Calculated properties

With an optimally tuned hybrid (PBE-based, with a spin-orbit correction), we obtain for spinel Sc$_{2}$Se$_{4}$Zn a min. direct gap minus E$_{g}$ (optimally tuned hybrid DFT) of 0.00 eV.
Calculations on CaDy3Mn4Si4 (P4mm) with r2SCAN meta-GGA yield an incompressibility of 78 GPa.
With r2SCAN meta-GGA, we obtain for the (116) surface of NiAl2 (I4/mmm) (no spin) a work function φ of 4.57 eV.
With r2SCAN meta-GGA, we obtain for orthorhombic barium lanthanum indate (BaLaInO$_{4}$) (Pca2$_{1}$) an average volume per atom of 16.4 Å^3/atom.